First-principles data

formula, case, method, remark, work function [eV]
WSSe, isolated sheet, DFT (PBE), doubtful, 4.77
Cd2AsBr, sheet, PBE+D3(BJ), doubtful, 4.47
Sn2VSe6, "sheet, +0.75% biaxial strain in its plane", r2SCAN meta-GGA, -, 5.93
WTaS3Se, isolated sheet, DFT (PBE), doubtful, 5.78
TaMoS2Se2, isolated sheet, revPBE, doubtful, 5.47
ZrSeTe, "sheet, +1.6% uniaxial strain in its plane, at right angles to a shortest lattice vector", DFT (PBE), doubtful, 4.93
Zr2P2ClBr, "sheet, -2% biaxial strain in its plane", HSE06 hybrid DFT, doubtful, 3.67
NbS2, "sheet, -3% uniaxial strain in its plane, at right angles to a shortest lattice vector", DFT (PBEsol), -, 6.05
TaWS4, "sheet, +1.5% biaxial strain in its plane", DFT (PBE), -, 5.88
HfSnSe2Te2, isolated sheet, MS2, doubtful, 5.33
MoReS4, "isolated sheet, +3% biaxial strain in its plane", DFT-LDA, -, 4.64
YCl, "isolated sheet, -1.2% biaxial strain in its plane", DFT (PBEsol), -, 4.77
WNbS3Se, "isolated sheet, +1.5% uniaxial strain in its plane, at right angles to a shortest lattice vector, other dimensions held", r2SCAN meta-GGA, doubtful, 6.01
Re3S4Se2, isolated sheet, DFT (PBE), -, 4.16
CoBiSbTe4, isolated sheet, HSEsol, doubtful: this k-mesh is coarse for a metal, 4.42
VSe2, sheet, HSEsol, doubtful: this k-mesh is coarse for a metal, 4.90